First-principles data

1. hexagonal Ti4C2AsSe in P-6m2, #187: optB88-vdW density of states N(E) averaged over approximately EF ± 0.4 eV 0.489 states/eV per atom
2. Cd3Hg3S5Te in Cm: HSE06 computed largest spacing between adjacent energy levels near the Fermi level 1.097 eV, computed gap between the highest occupied and lowest unoccupied levels 1.097 eV